Computed values

r2SCAN-D4/SMD//B3LYP-D4 predicts that the aqueous cleavage of the Si-O bond of SiH(SiH3)2-OH (a cluster model of silicon) by HF2⁻ (3 extra explicit H2O, [etchant] = 1 M, associative pathway) (remark: this method missed its lab check; the change with temperature is unreliable) has a log10 of the Eyring rate per bond in s⁻¹ (80 °C, 1 mol/L of etchant) of 4.7. PBE0-D3(BJ)/SMD//B3LYP-D4 predicts that the aqueous cleavage of the Hf-O bond of Hf(OH)3-OY(OH)2(H2O) (a cluster model of doped or mixed HfO2) by HF2⁻ (3 additional explicit waters, etchant concentration 1 mol/L, via initial coordination of the entering group to the metal) (remark: this method missed its lab check; the change with temperature is unreliable; rough, as its top isn't a saddle; the metal has fewer neighbors than in many solids, so may react far more easily than its film; the metal may hold too few waters; ωB97M-V's barriers on metals are below measured ones; forms with a further bridge, which can be much lower, were left out) has a log10 of the Eyring rate per bond in s⁻¹ (80 °C, 1 mol/L of etchant) of 6.7.